Calculations on Mo diffusion along the Σ7 (21-30)[0001] symmetric tilt grain boundary in hcp Ru with RPBE (remark: the same calculation in r2SCAN missed its lab check) yield an energy of substitutional Mo relative to the lowest-energy Mo configuration there of 0.00 eV, an energy of substitutional Mo paired with an Ru-site vacancy, relative to the lowest-energy Mo state there of 1.17 eV and a relative stability of the Mo interstitial/interstitialcy (energy above the lowest-energy Mo state there) of 1.21 eV.